First-principles data

We ran LDA on orthorhombic Cu₃GeS₄ [#31] and found that its DOS within ~0.4 eV of EF is 0.498 states/eV per atom.
When trigonal Mo₂NbSiC₄ [#156] (P3m1 order with 10% unlike pairs) is calculated with mBEEF, the DOS within ~0.4 eV of EF is 0.504 states/eV per atom.
When monoclinic Sn₅Au₆ [#15] (on the lattice of Cu6Sn5) is calculated with SG4, the DOS within ~0.4 eV of EF is 0.305 states/eV per atom.
We ran r²SCAN-L on monoclinic TiZrCr₂N₄ [#12] (spins up-up-down) and found that its DOS within ~0.4 eV of EF is 0.487 states/eV per atom, its spin polarization near EF is -9.71 %, its maximum local spin moment is 2.414 μ_B and its energy relative to the ferromagnetically initialized state is 206.2 meV per Cr atom.
When monoclinic Ni₂Cu₂TeO₆ [#12] is calculated with PBEsol, the DOS within ~0.4 eV of EF is 0.279 states/eV per atom, the spin polarization near EF is 21.82 % and the maximum local spin moment is 1.461 μ_B.
We ran r²SCAN on monoclinic Zn₈Ag₂AuCu₃ [#6] (at 5 GPa) (remark: doubtful: the cells may differ in a second way, such as a distortion that only some of them made, so their differences needn't come from the stated change) and found that its DOS within ~0.4 eV of EF is 0.257 states/eV per atom.
When Hf9Co11 [I4/m] is calculated with HSE06, the DOS within ~0.4 eV of EF is 0.405 states/eV per atom.
We ran HSE03 on orthorhombic InAu₂Mn [#47] and found that its DOS within ~0.4 eV of EF is 0.308 states/eV per atom and its maximum local spin moment is 4.461 μ_B.
We ran BEEF-vdW on tetragonal La-438 [#139] (at 8 GPa) and found that its DOS within ~0.4 eV of EF is 0.246 states/eV per atom.
We ran rev-vdW-DF2 on monoclinic Pt₄SnTe₁₀ [#12] (at 3 GPa) and found that its DOS within ~0.4 eV of EF is 0.407 states/eV per atom.
When TiVO4 [P-421m] is calculated with PBEsol, the DOS within ~0.4 eV of EF is 0.405 states/eV per atom, the spin polarization near EF is 79.23 %, the maximum local spin moment is 0.925 μ_B and the total energy with respect to the I41md-ordered phase is 3.680 meV atom⁻¹.
When Ta2Re2Se5Te3 [P3m1] is calculated with LDA, the DOS within ~0.4 eV of EF is 0.752 states/eV per atom and the maximum local spin moment is 0.001 μ_B.
When trigonal Ga₂B₄N₃P₃ [#156] is calculated with GAM, the DOS within ~0.4 eV of EF is 0.121 states/eV per atom.
When orthorhombic InCoCa [#62] (at 1 GPa) is calculated with PBEsol, the DOS within ~0.4 eV of EF is 0.979 states/eV per atom.
When cubic silicon ditelluride [#205] (+1.6% uniaxial strain along [111], other dimensions held) is calculated with HISS, the DOS within ~0.4 eV of EF is 0.451 states/eV per atom.
When orthorhombic NiVAs [#62] (+3% uniaxial strain along [100]) is calculated with HSE06, the DOS within ~0.4 eV of EF is 0.284 states/eV per atom, the strain energy is 7.781 meV atom⁻¹ and the uniaxial stress σ (positive in tension) is 6.421 GPa.
When monoclinic WRuO₅ [#15] (on the lattice of TaWO5) is calculated with TASK, the DOS within ~0.4 eV of EF is 0.496 states/eV per atom.
We ran r²SCAN+rVV10 on Zr2Ni12Si7 [P-3] (-3.6% biaxial strain in the (11-20) plane) and found that its DOS within ~0.4 eV of EF is 0.461 states/eV per atom, its strain energy is 31.48 meV atom⁻¹ and its mean biaxial stress (tension positive) is -11.99 GPa.
We ran r²SCAN on tetragonal Ni₉Mn₂Hf [#123] (+0.75% uniaxial strain along [100]) and found that its DOS within ~0.4 eV of EF is 0.594 states/eV per atom, its spin polarization near EF is -26.51 %, its maximum local spin moment is 3.704 μ_B, its strain energy is 0.325 meV atom⁻¹ and its uniaxial stress σ (positive in tension) is 1.149 GPa.
When YTiZr6Cu4 [I4mm] is calculated with HSEsol, the DOS within ~0.4 eV of EF is 0.459 states/eV per atom.
When tetragonal V₃Se [#121] is calculated with LDA, the DOS within ~0.4 eV of EF is 0.978 states/eV per atom.
When monoclinic Pt₃Co₇Fe₂ [#8] is calculated with mBEEF, the DOS within ~0.4 eV of EF is 0.758 states/eV per atom, the spin polarization near EF is -59.51 % and the maximum local spin moment is 3.026 μ_B.
We ran rSCAN on trigonal Ga₈N₃As₄Sb [#156] and found that its DOS within ~0.4 eV of EF is 0.097 states/eV per atom.
When monoclinic Ni₃Ir₈ [#12] (+0.75% uniaxial strain along [001]) is calculated with PBEsol, the DOS within ~0.4 eV of EF is 1.189 states/eV per atom, the strain energy is 0.766 meV atom⁻¹ and the uniaxial stress σ (positive in tension) is 2.572 GPa.